DFT results

* reaction of adsorbed SiCl with adsorbed H to form adsorbed HCl and adsorbed Si on ruthenium (0001): harmonic transition-state theory on optB88-vdW//rev-vdW-DF2 (remark: the same calculation in rev-vdW-DF2 missed its lab check on barriers; probably too high; only an estimate, as no saddle converged) log10(k_f/s⁻¹) at 200 °C, per site at unit coverages -5.9, log10(k_f/s⁻¹) at 300 °C, per site at unit coverages -2.2, log10(k_f/s⁻¹) at 400 °C, per site at unit coverages 0.5, lg(k_rev/s⁻¹) at 300 °C, site-normalised, unit coverages 11.0
* the reaction SiHF3* → SiHF2* + F* on Rh(111): harmonic transition-state theory on rev-vdW-DF2 (remark: this method missed its lab check on barriers; it probably has a faster way to split; DFT didn't follow the whole path) log₁₀ of the forward rate constant k_f (s⁻¹) at 200 °C 3.0, log₁₀ of the forward rate constant k_f (s⁻¹) at 300 °C 4.6, log₁₀ of the forward rate constant k_f (s⁻¹) at 400 °C 5.7, lg(k_rev/s⁻¹) at 300 °C, site-normalised, unit coverages 10.7, common logarithm of the reaction probability per molecule striking the surface from the gas at 300 °C -8.9
* C₂H₅* → C₂H₄* + H* on Cu(111): harmonic transition-state theory on r2SCAN+rVV10//rev-vdW-DF2 (remark: the same calculation in rev-vdW-DF2 missed its lab check on barriers) log₁₀ of the forward rate constant k_f (s⁻¹) at 200 °C 6.7, log₁₀ of the forward rate constant k_f (s⁻¹) at 300 °C 7.8, log₁₀ of the forward rate constant k_f (s⁻¹) at 400 °C 8.5, lg(k_rev/s⁻¹) at 300 °C, site-normalised, unit coverages 7.2
* reaction Ta((CH3)3CNH)(NH2)* → Ta((CH3)3CNH2)(NH)* on N-terminated ε-TaN(10-11): harmonic transition-state theory on optB88-vdW//rev-vdW-DF2 (remark: the same calculation in rev-vdW-DF2 missed its lab check on barriers) log₁₀ of the forward rate constant k_f (s⁻¹) at 200 °C -4.0, log₁₀ of the forward rate constant k_f (s⁻¹) at 300 °C -0.9, log₁₀ of the forward rate constant k_f (s⁻¹) at 400 °C 1.3, lg(k_rev/s⁻¹) at 300 °C 1.9